When CaAl2Ga2O7 (space group P-1, no. 2) is calculated with SCAN+rVV10 (remark: doubtful: it includes the strain energy of another functional's geometry), the formation energy is -2.89 eV/atom.
We ran GGA-PBEsol on ordered PbMgS1.5Se0.5 (space group Pmm2, no. 25) and found that its formation energy is -0.78 eV/atom.
When Hf2ZrVN4 (space group Pmm2, no. 25) is calculated with BLYP (remark: doubtful: it includes the strain energy of another functional's geometry), the formation energy is -1.61 eV/atom.
We ran HSE on K2Na2TiTe4 (space group C222) and found that its formation energy is -1.01 eV/atom.
We ran PET-OMat-S (machine-learned potential) on GdNi4Sn (space group Cmmm, no. 65) and found that its formation energy is -0.37 eV/atom.
We ran SevenNet-l3i5 (machine-learned potential) on LaAuTe2 (space group Pnnm, no. 58) (remark: doubtful: it relaxed to a cell whose proportions differ from the given one's by over 8%) and found that its formation energy is -1.03 eV/atom.
When Sc2GaN3 (space group Immm, no. 71) is calculated with GGA-PBEsol, the formation energy is -1.40 eV/atom.
When SrPbF6 (space group R-3) is calculated with SG4, the formation energy is -2.64 eV/atom.